DFT results

polar orthorhombic (Pca21) Hf0.5Zr0.5O2 with Al on 6.25% of the cation sites, Si on 3.12% of the cation sites and compensating vacancies on 1.56% of the O sites, stress-free, one quasi-random Zr15Hf14Al2SiO63 cell / DFT-LDA / average clamped static dielectric constant: 28.3 / εa at fixed strain (static, long axis): 20.0 / εb at fixed strain (static): 27.1 / κ along the polar axis c (static, fixed strain): 37.9
TiO2 in the rutile structure with Hf occupying 1 of the Ti sites in 16 formula units, stress-free, space group Fmm2, the ideal rutile cell's axes a ≤ b, single domain at 0 K and fixed strain / DFT (PBEsol) (remark: the same calculation in r2SCAN+rVV10 missed its lab check; a very soft mode makes the permittivity uncertain along one axis; functionals disagree over twofold along one direction; functionals disagree on whether it's polar; the cell is polar, so this may be a frozen ferroelectric's response; undoped rutile TiO2 comes out much too soft) / Tr(ε_static)/3: 680 / static k-value in the a direction: 750 / total (electronic + ionic) dielectric constant along b: 750 / zero-frequency relative permittivity for E ∥ c: 530
tetragonal (P42/nmc) ZrO2 with Lu on 6.25% of the cation sites and compensating vacancies on 1.56% of the O sites, clamped to the polar phase's (111) plane at 0% biaxial strain, in its own lowest orientation, one quasi-random Zr30Lu2O63 cell / r2SCAN meta-GGA (remark: the same calculation in r2SCAN+rVV10 missed its lab check) / average clamped static dielectric constant: 45.2 / static permittivity normal to the film at fixed strain, with its fourfold axis at about 55° to the film's normal: 43.7 / lowest principal static dielectric constant at constant strain: 20.0 / middle principal static relative permittivity at fixed strain: 57.3 / ε_max^S (static, largest principal value): 58.2
monoclinic (P21/c) ZrO2 with Sr on 3.12% of the cation sites and compensating vacancies on 1.56% of the O sites, clamped to the polar phase's (111) plane at +2% biaxial strain, in its own lowest orientation, one quasi-random Zr31SrO63 cell / r2SCAN meta-GGA (remark: not checked against measurements) / average clamped static dielectric constant: 21.7 / clamped out-of-plane static dielectric constant, long axis tilted ~55° and 2-fold axis ~55° from the film normal, the normal lying within the obtuse angle: 22.8 / average high-frequency dielectric constant ε∞: 4.94 / lowest principal static dielectric constant at constant strain: 18.3 / middle principal static relative permittivity at fixed strain: 23.1 / ε_max^S (static, largest principal value): 23.6
monoclinic (P21/c) ZrO2 with Ta on 12.5% of the cation sites and compensating vacancies on 3.12% of the cation sites, stress-free, one quasi-random Zr27Ta4O64 cell / DFT-LDA / average clamped static dielectric constant: 20.0 / lowest principal static dielectric constant at constant strain: 16.4 / middle principal static relative permittivity at fixed strain: 21.0 / ε_max^S (static, largest principal value): 22.6
HfO2:Sc (6.25 cat%) in the monoclinic P21/c phase with compensating V_O on 1.56% of sites, in-plane lattice fixed to the polar phase's (001) plane at +2% biaxial strain, most stable orientation of this phase, one Hf30Sc2O63 special quasirandom structure / DFT-LDA (remark: not checked against measurements) / average clamped static dielectric constant: 17.1 / static out-of-plane κ at fixed strain, long and twofold axes in the film plane: 19.4 / average high-frequency dielectric constant ε∞: 4.93 / lowest principal static dielectric constant at constant strain: 14.6 / middle principal static relative permittivity at fixed strain: 17.4 / ε_max^S (static, largest principal value): 19.4
tetragonal (P42/nmc) HfO2 with Y on 6.25% of the cation sites and Ta on 6.25% of the cation sites, stress-free, one quasi-random Hf28Y2Ta2O64 cell / DFT (PBEsol) (remark: the same calculation in r2SCAN+rVV10 missed its lab check; the tetragonal cell is distorted, and is tetragonal only on average; functionals disagree widely) / average clamped static dielectric constant: 45.1 / lowest principal static dielectric constant at constant strain: 21.5 / middle principal static relative permittivity at fixed strain: 52.4 / ε_max^S (static, largest principal value): 61.5
rutile TiO2, (110) film at -1% biaxial strain, space group Imma, the ideal rutile cell's axes a ≤ b, single domain at 0 K and fixed strain / DFT (PBEsol) (remark: the same calculation in r2SCAN+rVV10 missed its lab check; undoped rutile TiO2 comes out much too soft) / Tr(ε_static)/3: 187 / static dielectric constant εs normal to the film plane: 171 / static k-value in the a direction: 141 / total (electronic + ionic) dielectric constant along b: 141 / zero-frequency relative permittivity for E ∥ c: 280